Calculated properties

zinc-blende SiC (3C, F-43m) with 6.25% Sb substitution on the C sublattice (3.0×10²¹ dopants/cm³), without spin-orbit coupling, periodic arrangement of neutral dopant atoms, undoped bulk r2SCAN cell dimensions
functional: HSE06 on r2SCAN geometries
remark: not checked against measurements
mean energy of the second-lowest Sb p level in the valence band (above the valence band edge): -0.600 eV
bottom of the second-lowest Sb p level in the valence band (above the valence band edge): -0.670 eV
top of the second-lowest Sb p level in the valence band (above the valence band edge): -0.480 eV
filling of the second-lowest Sb p level in the valence band: 100 %
share on Sb of the second-lowest Sb p level in the valence band: 36 %